Simulation summary

crystal  system  theory  longest Nb-C bond length in the adsorbate [Å]  Nb-Cl bond length of the adsorbed species [Å]
Nb(CH3)3Cl2 adsorbed on Si-terminated NbSi2(10-12) precovered with 5.2 I per nm²  1.53 nm² cell  rev-vdW-DF2  2.17  2.33